Computed values

According to r²SCAN+rVV10, the reaction PH3(g) → PH2* + H* (dissociative adsorption) at two neighbouring top atoms (bare Si and bare Si) on 4H-polytype SiC(0001) otherwise covered by H (A = 0.98 nm² per surface cell) has a P-Si distance at the transition state (a bond that the reaction forms) of 2.33 Å, a H-Si distance at the transition state (a bond that the reaction forms) of 2.69 Å, a P-H distance at the transition state (a bond that the reaction breaks) of 1.43 Å and a lower bound on the transition state's imaginary frequency of 324 cm-1.